Computed values

compound, symmetry, case, measured, method, remark, result
Sc₅As₄Se, "Immm, #71", -, -, r2SCAN+SOC, -, density of states within about 0.2 eV of the Fermi level 0.206 states/eV per atom
TaCo₂NiSi₅, "P3m1, #156", -, -, GGA-PBEsol, -, density of states within about 0.2 eV of the Fermi level 0.215 states/eV per atom; shear modulus (Hill average) 75.32 GPa; Young's modulus (Hill average) 199.6 GPa; elastic constant C11 312.2 GPa; elastic constant C12 126.1 GPa; elastic constant C13 132.5 GPa
Ta₃Al₂C, "P4₁32, #213", "Ge replacing C, substituted fraction x = 1/4", -, MACE-MPA-0 (machine-learned potential), -, substitution energy 3.14 eV
W₂ReS₅Se, "Cm, #8", -, -, SOGGA, -, theoretical band gap 0.00 eV
Mg₂Cr₃GaS₈, "R3̄m, #166", "neutral Mg-site vacancy, relative to the pure elements, supercell of 28 atoms", -, r2SCAN+rVV10, not the ground state; doubtful: it includes the strain energy of another functional's geometry, formation energy 4.99 eV
VTaC₂, "P3, #143", "neutral Ta-site vacancy (site 1 of 3), relative to the pure elements, supercell of 36 atoms", -, PET-MAD-S 1.6 (machine-learned potential), -, formation energy 8.02 eV
Pt₆Pd₂B, "Fm3̄m, #225", "Zn replacing Pt, substituted fraction x = 1/24", -, r2SCAN+D3(BJ)-ATM, -, substitution energy -1.14 eV
KIrS₂(112̄0) surface, "R3̄m, #166", thickness t = 7.4 Å, -, GGA-PBEsol, -, surface energy 0.96 J/m2
Ti₄WRu₃(110) surface, "P4/mmm, #123", thickness t = 8.6 Å, -, GGA-PBEsol, -, density of states within about 0.2 eV of the Fermi level 0.947 states/eV per atom
CuInS₂(010) surface, "Pna2₁, #33", thickness t = 7.7 Å, "bulk CuInS2 (chalcopyrite, I-42d): band gap 1.53 eV (300 K)", HISS, -, theoretical band gap 2.42 eV
Cu₂HgSiS₃Se(010) surface, "Cm, #8", thickness t = 3.9 Å, -, HSE12s+SOC, doubtful: it includes the strain energy of another functional's geometry, surface energy 0.40 J/m2
Ta2NbC3, P-3m1, "(10-10) surface, 8.2 Å film", -, PET-OMAD-S (machine-learned potential), -, surface energy 3.63 J/m2